Simulation summary

dicobalt hexacarbonyl tert-butylacetylene adsorbed on bare monoclinic HfO2(-111), coverage 0.76 per nm², reacted: 3 of its O on 1 Hf, 1 of its Co on 1 O, rearranged, and in the adsorbate 1 Co-C bond opened and 1 C-C and 2 Co-C bonds formed | r2SCAN+rVV10 (remark: not checked against measurements; other products may be lower) | energy change on reactive adsorption of the gas-phase molecule (negative if exothermic): -2.33 eV
AlMe3 adsorbed on bare Ge(100), with buckled dimers (p(2×2)), coverage 0.78 per nm², reacted: split into AlC2H6 (on Ge) and CH3 (on Ge), 1 Al-C bond opened | r2SCAN+rVV10 (remark: this method missed its lab check; counts from the monomer, though the vapour can be largely dimers; other products may be lower) | energy change on reactive adsorption of the gas-phase molecule (negative if exothermic): -1.95 eV
benzaldehyde adsorbed on Si(100)-(2×1), with one Cl on each dimer atom, coverage 0.85 per nm², reacted: its O on 1 Si, 1 of its C on 1 Si, inserted into a surface bond, and in the surface 1 Si-Si bond opened | HSE06-D3//r2SCAN+rVV10 (remark: not checked against measurements; other products may be lower) | energy change on reactive adsorption of the gas-phase molecule (negative if exothermic): -1.01 eV
SF4/α-Al2O3(0001) adsorption system, bare surface, coverage 0.73 per nm², reacted: split into SF3 (on O) and F (on Al), 1 S-F bond opened | RPBE-D3//r2SCAN+rVV10 (remark: not checked against measurements; other products may be lower) | energy change on reactive adsorption of the gas-phase molecule (negative if exothermic): -1.74 eV
COS adsorbed on bare Mo(110), coverage 0.89 per nm², reacted: split into CO (on Mo) and S (on Mo), 1 S-C bond opened | r2SCAN+rVV10 (remark: this method missed its lab check; other products may be lower) | energy change on reactive adsorption of the gas-phase molecule (negative if exothermic): -4.90 eV
O3 adsorbed on α-cristobalite SiO2(101) with 2.4 –OSi(CH3)3 and 2.4 –OH per nm², coverage 0.61 per nm², reacted: CH3O3 (with CH3 from the surface, on Si), 1 O-O bond opened and 1 O-O bond formed | rev-vdW-DF2//r2SCAN+rVV10 (remark: not checked against measurements; one of several forms of this termination; other products may be lower) | energy change on reactive adsorption of the gas-phase molecule (negative if exothermic): -2.81 eV
SiMe3(OEt) adsorbed on bare α-MoO3(010), coverage 0.77 per nm², reacted: split into SiC4H11O (on O) and CH3O (with O from the surface, unbound), 1 Si-C bond opened | RPBE-D3//r2SCAN+rVV10 (remark: not checked against measurements; other products may be lower) | energy change on reactive adsorption of the gas-phase molecule (negative if exothermic): -0.39 eV
ZnEt2 adsorbed on Ru(0001), with a quarter layer of O in hcp hollows (2×2), coverage 0.57 per nm², reacted: split into ZnC2H5 (on Ru) and C2H5 (on Ru), 1 Zn-C bond opened | r2SCAN+rVV10 (remark: not checked against measurements; other products may be lower) | energy change on reactive adsorption of the gas-phase molecule (negative if exothermic): -2.17 eV
HBr adsorbed on bare β-Mo2N(001), coverage 0.69 per nm², reacted: split into Br (on Mo) and H (on Mo), 1 Br-H bond opened | RPBE (remark: the same calculation in r2SCAN+rVV10 missed its lab check; the surface is metastable, as it has a lower form; other products may be lower) | energy change on reactive adsorption of the gas-phase molecule (negative if exothermic): -2.12 eV
EtCOOH adsorbed on Si0.5Ge0.5(100)-(2×1), with one H on each dimer atom, coverage 0.82 per nm², reacted: C3H7O2 (with H from the surface, on Si) | rev-vdW-DF2//r2SCAN+rVV10 (remark: not checked against measurements; one random arrangement of the alloy; other products may be lower) | energy change on reactive adsorption of the gas-phase molecule (negative if exothermic): -1.05 eV
HfI4/RuO2(110) adsorption system with a bare substrate, coverage 0.85 per nm², reacted: split into HfI3 (on O and Ru) and I (on Ru), 1 Hf-I bond opened | rev-vdW-DF2 (remark: the same calculation in r2SCAN+rVV10 missed its lab check; other products may be lower) | energy change on reactive adsorption of the gas-phase molecule (negative if exothermic): -4.96 eV
trisilylamine adsorbed on bare rutile SnO2(110), coverage 0.78 per nm², reacted: split into Si3NH8 (on O) and H (on O), 1 Si-H bond opened | rev-vdW-DF2//r2SCAN+rVV10 (remark: not checked against measurements; electrons probably enter the slab's conduction band, so it's sensitive to the cell and method; depends on the slab's thickness; other products may be lower) | energy change on reactive adsorption of the gas-phase molecule (negative if exothermic): -3.97 eV
MoCl5 adsorbed on bare bixbyite-structured Y2O3(111), coverage 0.52 per nm², reacted: split into MoCl4 (on O and Y) and Cl (on Y), 1 Mo-Cl bond opened | ωB97M-V//r2SCAN+rVV10 (remark: not checked against measurements; other products may be lower) | energy change on reactive adsorption of the gas-phase molecule (negative if exothermic): -4.84 eV
trifluoroacetylacetone (enol) adsorbed on β-Si3N4(0001) with 6.0 NH2 and 6.0 NH per nm², coverage 0.67 per nm², reacted: split into C5H4O2F3 (unbound) and H (on N), 1 O-H bond opened | r2SCAN+rVV10 (remark: not checked against measurements; other products may be lower) | energy change on reactive adsorption of the gas-phase molecule (negative if exothermic): -0.98 eV
Si2Cl6 adsorbate on the clean (111) surface of iridium, coverage 0.98 per nm², reacted: split into SiCl2 (on Ir), SiCl3 (on Ir) and Cl (on Ir), 1 Si-Si and 2 Si-Cl bonds opened and 1 Si-Cl bond formed | vdW-DF2 (remark: the same calculation in r2SCAN+rVV10 missed its lab check; other products may be lower) | energy change on reactive adsorption of the gas-phase molecule (negative if exothermic): -2.47 eV
SiCl4 on wurtzite ZnO(0001) fluorinated with 5.6 nm⁻² bridging F, coverage 0.92 per nm², reacted: split into SiCl3 (on F) and Cl (on Zn), 1 Si-Cl bond opened | ωB97M-V//r2SCAN+rVV10 (remark: not checked against measurements; the slab has an unscreened polarization field; other products may be lower) | energy change on reactive adsorption of the gas-phase molecule (negative if exothermic): -2.30 eV